First-principles data

- bare NiAl(110), C atom (bonded to 3 H and C; one of 2 alike) of intact adsorbed HNEt2, coverage 1.08 per nm²: r2SCAN ΔSCF on r2SCAN+rVV10 geometries (remark: not checked against measurements) initial-state part of the C 1s shift (relative to C bonded to 3 H and C in gaseous HNEt2, after adding the adsorbate-free surface's work function) 1.36 eV
- Si-terminated bare CoSi2(111) surface (outermost trilayer Si-Co-Si), C atom (bonded to 3 H and Si; one of 2 alike) of intact adsorbed SiMe2(NMe2)2, surface concentration Γ = 0.91 nm⁻²: r2SCAN ΔSCF on r2SCAN+rVV10 geometries (remark: not checked against measurements) initial-state part of the C 1s shift (relative to C bonded to 3 H and Si in gaseous SiMe2(NMe2)2, after adding the adsorbate-free surface's work function) 2.48 eV
- β-gallia (C2/m), carbon-nitrogen pair (C(O)–N(O)), charge +1, on the O site with 3 Ga at 1.84 to 1.94 Å, atom: C with 1 N at 1.30 Å and 2 Ga at 1.96 to 2.06 Å, part of the defect: r2SCAN ΔSCF (remark: such values missed their lab check) initial-state contribution to the C 1s core-level shift relative to interstitial C in charge state +4 -6.52 eV
- Ru(0001)-(1×1)-H with H in all fcc hollows, C atom (in C10H31N5Ta, which has no bond to the surface; bonded to 3 H and N; one of 10 alike) of reacted Ta(NMe2)5 (turned into C10H31N5Ta (with H from the slab, with no bond to the surface)), surface concentration Γ = 0.99 nm⁻²: r2SCAN ΔSCF on r2SCAN+rVV10 geometries (remark: not checked against measurements; other products may be lower) initial-state part of the C 1s shift (relative to C bonded to 3 H and N in gaseous Ta(NMe2)5, after adding the adsorbate-free surface's work function) 2.37 eV